- cubic Y2O3 [Ia-3], Sb on Y's site, charge -3, spin 1/2, on the Y site with 6 O at a mean 2.28 Å, about C2 symmetry, nucleus: Y with 6 O at 2.19 to 2.35 Å, 5.85 Å from the atom with the most spin, mean of 2 alike: HSE06 (remark: this charge is never the stable one; the isotropic part lacks core polarization) smallest-magnitude principal component of A(⁸⁹Y) -3.82 MHz, ⁸⁹Y principal hyperfine coupling constant (intermediate in magnitude) -3.88 MHz, largest-magnitude principal component of A(⁸⁹Y) -4.46 MHz